DFT results

compound & space group & functional & result \\
\hline
C5H9LuN2O8 & C2221 & r²SCAN+rVV10 & magnitude of C_Q(Lu) 738 MHz; highest ν_NQR(Lu) 144 MHz \\
TiSrAsO & P6_3mc & r2SCAN & calculated width of the forbidden gap in the insulating spin sub-band 2.59 eV \\
ScTe3 (scandium telluride) & Cmcm & r²SCAN+rVV10 & C_abs/V of a small sphere in water (400–700 nm) 15 μm²/μm³; C_abs/V of a small sphere in water (700–1350 nm) 3.3 μm²/μm³ \\
Sr2NiH5 (strontium nickel hydride) & I4mm & r2SCAN & volume 12.9 Å3/atom \\
CuNa4TeO6 & C2/c & r2SCAN & site-projected magnetic moment of Cu 0.64 μ_B \\
Nb3PdAg intermetallic & I4mm & r2SCAN & imaginary part of the dielectric constant due to interband transitions at 0.5 eV 70; imaginary part of the dielectric constant due to interband transitions at 0.75 eV 57; imaginary part of the dielectric constant due to interband transitions at 1 eV 42; imaginary part of the dielectric constant due to interband transitions at 1.25 eV 34; imaginary part of the dielectric constant due to interband transitions at 1.5 eV 32; imaginary part of the dielectric constant due to interband transitions at 2 eV 30 \\
LuPtGe & Pnma & r2SCAN & C44 74.5 GPa; C55 63.2 GPa; C66 44.4 GPa \\
CdTiO3 (cadmium titanium oxide) & Pnma & r2SCAN & minimum titanium–oxygen bond distance d_min 1.96 angstrom; minimum cadmium–oxygen bond distance d_min 2.25 angstrom \\
Ti5TaSn2 intermetallic & P-4m2 & r2SCAN & DOS(E_F) (with SOC) 0.98 per eV per atom \\
Na3Sr2PaTe6 (sodium strontium protactinium telluride) & C2/m & r²SCAN+rVV10 & per-atom electron population of the occupied Pa(6d) states 2.8; per-atom electron population of the occupied Pa(5f) states 1.7; mean energy of the filled protactinium 5f states measured from the valence band edge -0.62 eV; per-atom electron population of the occupied Te(5s) states 1.8; mean energy of the filled tellurium 5s states measured from the valence band edge -9.65 eV; per-atom electron population of the occupied Te(5p) states 4.9 \\
MgHfSn2 intermetallic & R-3m & r2SCAN & volume 22.7 Å3/atom \\
PbBiInCl6 (lead bismuth indium chloride) & P-31c & r²SCAN shifted to the HSE06 gap with spin–orbit coupling & zero-frequency electronic refractive index 2.11; clamped-ion dielectric permittivity ε(∞) 4.46; real refractive index (589 nm) 2.34; long-wavelength birefringence 0.028; optical birefringence at 589 nm 0.033; optical absorption edge at 1 μm⁻¹ (direct transitions only) 2.14 eV \\
Mg2ZrPt5 & I4/mmm & r2SCAN & product of resistivity and electron mean free path along the least favourable axis 18.6 ×10⁻¹⁶ Ω m² \\
Ta2Co12P7 (tantalum cobalt phosphide) & P-6 & r2SCAN & per-atom electron population of the occupied Ta(5d) states 4.2; centre of gravity of the occupied Ta 5d states with respect to the Fermi energy -3.39 eV; per-atom electron population of the occupied Co(3d) states 7.9; centre of gravity of the occupied Co 3d states with respect to the Fermi energy -2.44 eV; per-atom electron population of the occupied P(3p) states 3.7; centre of gravity of the occupied P 3p states with respect to the Fermi energy -5.96 eV \\
Au3Ga2Bi intermetallic & Pmmn & r2SCAN & magnitude of C_Q(Bi) 288 MHz; highest ν_NQR(Bi) 47.8 MHz \\
Sr2Au3P & Pmm2 & r2SCAN & per-atom electron population of the occupied Au(5d) states 9.8; centre of gravity of the occupied Au 5d states with respect to the Fermi energy -4.70 eV; per-atom electron population of the occupied P(3p) states 4.4; centre of gravity of the occupied P 3p states with respect to the Fermi energy -3.11 eV \\